At the HSE06 level, chalcopyrite CdGeP2 [I-42d] shows a theoretical energy band gap of 1.72 eV. As measured, it has a band gap of 1.72 eV (chalcopyrite, 300 K, direct, undoped).
At the rSCAN level, Sc2SbS [P-6m2] shows a theoretical energy band gap of 0.00 eV.
According to MN12-L, Hf2SiGe [Amm2] has a theoretical energy band gap of 0.00 eV.
According to N12-SX, B4P2AsSb [R3m] (at 6 GPa) has a theoretical energy band gap of 0.79 eV.
According to PBEsol, AgAlSnS4 [I-4] (+0.8% (001) biaxial strain) has a theoretical energy band gap of 1.55 eV.
At the BEEF-vdW level, ScTi3 [P6_3/mmc] shows a theoretical energy band gap of 0.00 eV.
At the HSEsol level, Sc9Hf2Zr [Immm] (uniaxially strained by -2.25% along [010], zero transverse strain) shows a theoretical energy band gap of 0.00 eV.
According to HSE06, FeGa2Si [P6_3/mmc] has a theoretical energy band gap of 0.00 eV.